Formula & Symmetry & System & Method & Number of arsenic vacancies remaining & Number of gallium vacancies remaining & Number of displaced atoms remaining (interstitial, off-site or antisite) & Number of replacement atoms (excluding antisites) & Final PKA distance d_final from its starting site [Å] \\
\hline
cubic GaAs & F-43m & As PKA, single 22.6 eV recoil along [-0.2 -1 -0.57] in a 144-atom cell at 0 K, 4-fold Ga coordination, launched 29° from the vector to a bonded neighbour, initial line of flight passing 1.2 Å from the Ga atom 2.1 Å ahead & r2SCAN molecular dynamics & 0.00 & 0.00 & 2 & 0.00 & 2.4 \\